Crystal	Space group	Method	Rigidity modulus [GPa]	Young's modulus of elasticity [GPa]
Co6RhPt	No. 51	r2SCAN meta-GGA	83	222
CoPd5Si3	Amm2	GGA-PBEsol	41	114
FeRuSi	P-62m	r2SCAN meta-GGA	80	213
Li3Mg2Mo3O8	No. 199	r2SCAN+U	82	205
YMn2AlGe	No. 107	r2SCAN meta-GGA	50	125
Lu3CdN	No. 221	r2SCAN meta-GGA	79.6	189
MnFe3O2(PO4)2	No. 5	r2SCAN+U	59	156
FeCo2Pd3	No. 65	r2SCAN meta-GGA	75	198
ErY3Cu4Ge4	No. 156	r2SCAN+rVV10	54	135
ZnGa3ON3	No. 1	r2SCAN+rVV10	91	234
delafossite CuInO2	R-3m	r2SCAN+U+rVV10	38	104
LiLa3HfTiO9	No. 7	r2SCAN meta-GGA	66	167
Lu4FeCo3C4	No. 115	r2SCAN meta-GGA	72	183
LiMnP	P4/nmm	r2SCAN meta-GGA	43	101
Cu3MnO4	No. 9	r2SCAN+U	41	113
MnOsIrSn	No. 216	r2SCAN meta-GGA	96	252